First-principles data

crystal & space group & case & experiment & functional & remark & result \\
\hline
MgZrO$_{3}$ & R3c, #161 & - & - & r2SCANh & - & theoretical minimum vertical gap between the valence and conduction bands 6.26 eV; theoretical band gap with SOC 6.24 eV; density ρ 4.76 g/cc; formation energy with respect to competing phases 50 meV per atom \\
InGa$_{4}$Sb$_{5}$ & Imm2, #44 & - & - & r2SCAN & - & formation energy from the elements -0.23 eV per atom \\
InZrS$_{2}$ & P$\bar{3}$m1, #164 & - & - & r2SCAN+rVV10 & - & density ρ 4.93 g/cc; formation energy with respect to competing phases 36 meV per atom; cohesive energy 5.00 eV per atom; electronic DOS g(E$_{F}$) 0.40 per eV per atom \\
Ba$_{5}$B$_{4}$O$_{10}$F$_{2}$ & C2/c, #15 & - & - & HSE06 & - & theoretical minimum vertical gap between the valence and conduction bands 6.36 eV \\
Sm(331) slab & Fm$\bar{3}$m, #225 & - & Sm (rhombohedral, R-3m): work function 2.7 eV & r2SCAN & - & vacuum work function 3.00 eV \\
Cd5Te4S & R3m & - & - & Boltzmann equation in r2SCAN+rVV10 & - & relative coherence contribution to the lattice thermal conductivity at room temperature (BTE, r2SCAN) 4.00 %; κ$_{L}$,max/κ$_{L}$,min at room temperature (r2SCAN, BTE) 1.13; lattice thermal conductivity along the least conductive direction at room temperature (BTE, r2SCAN) 2.80 W m-1 K-1; mean relative spectral width of the phonon modes at room temperature from Boltzmann transport theory at the r²SCAN level 3.00 %; direction-averaged lattice thermal conductivity κ$_{L}$ at room temperature from dispersion-corrected r2SCAN 3 W m-1 K-1 \\
Eckstrom–Adcock carbide (Fe$_{7}$C$_{3}$) & P6$_{3}$mc, #186 & (10$\bar{1}$0) surface plane & - & r2SCAN & - & surface energy σ 2.20 J/m² \\
PuGe$_{3}$ & Pm$\bar{3}$m, #221 & - & - & r2SCAN & - & highest magnetic moment on any atom 4.86 μ_B; magnetization 0.00 T; absolute spin polarisation at the Fermi level 0.00 %; magnetic energy difference ΔE = E$_{other}$ − E$_{FM}$ (lowest-energy other order) -123 meV per magnetic atom \\
DyAgSe$_{2}$ & P2$_{1}$2$_{1}$2$_{1}$, #19 & - & - & r2SCANh & - & V/N 24.8 Å³/atom \\
NdBiO$_{2}$Br$_{2}$ & P4mm, #99 & - & - & r2SCAN & 4f moments left out & magnetization M 0.00 μB/atom \\
LaY$_{3}$Sc$_{4}$O$_{12}$ & Pm, #6 & - & - & r2SCAN & - & formation energy from the elements -3.84 eV per atom \\
Fe3Pt4Cu & P4/mmm & - & - & r2SCAN & - & V/N 13.8 Å³/atom \\
LaMgAg & P$\bar{6}$2m, #189 & - & - & Meep, on r2SCAN & - & polarization extinction ratio (PER) of the wire grid at 248 nm 17.7 dB; wire-grid polarizer transmittance at 248 nm 41 % \\
Hg$_{3}$BeS$_{4}$ & I$\bar{4}$2m, #121 & - & - & r2SCAN & - & lattice thermal conductivity along the most conductive direction at room temperature (BTE, r2SCAN) 0.65 W m-1 K-1 \\
Nb$_{4}$CrSi$_{3}$ & I4/mcm, #140 & - & - & r2SCAN, from the optical spectrum & - & intraband plasma frequency 2.00 eV \\
Cs$_{2}$GeAs$_{2}$ & Ibam, #72 & element: As & - & HSE06 & - & electric field gradient V$_{zz}$ at the As site -23.28 10²¹ V/m²; As quadrupolar asymmetry parameter η$_{Q}$ 0.73; ⁷⁵As quadrupole coupling constant 175.0 MHz; As-75 NQR line position 94.9 MHz \\
ilmenite-type ZnSnO$_{3}$ & - & temperature: 300 & - & PBEsol & - & c-axis lattice thermal conductivity at room temperature (BTE, PBEsol) 5.28 W m-1 K-1 \\
cubic perovskite AgMgF3 & Pm-3m & - & - & r2SCAN+rVV10 & - & IR intensity of the strongest mode 497 km/mol per formula unit; ΣI_IR/V (all modes) 20.14 km/mol per Å³; strength of the most intense infrared absorption line normalised to the summed strength of all lines 42 %; highest Γ-point phonon frequency without LO–TO splitting 560 cm-1 \\
Sc2OsPt & Fm-3m & - & - & r2SCAN+rVV10 & - & formation energy from the elements -0.90 eV per atom \\
SrCaAl$_{2}$Si$_{2}$N$_{6}$ & P1, #1 & - & - & r2SCAN & - & density ρ 3.71 g/cc; formation energy with respect to competing phases 12 meV per atom; cohesive energy 5.58 eV per atom \\
YPdSn & Pnma & - & - & Ziman's formula (on r2SCAN's electron-phonon coupling, with PBEsol's spin-orbit correction) & - & r2SCAN phonon-limited temperature coefficient of resistivity α at room temperature with any correction for spin-orbit coupling 0.346 % per K \\
GeSiTe$_{3}$ & C2/m, #12 & - & - & r2SCAN+rVV10, without spin-orbit coupling, over all directions & - & electron effective mass m* 0.31 m₀ \\
K$_{3}$NaFe$_{2}$O$_{8}$ & P$\bar{3}$m1, #164 & - & - & r2SCAN+U+rVV10 & - & magnetization M 0.00 μB/atom \\
α-Na$_{2}$PtO$_{3}$(001) slab & - & - & - & r2SCAN & - & surface energy σ 1.14 J/m² \\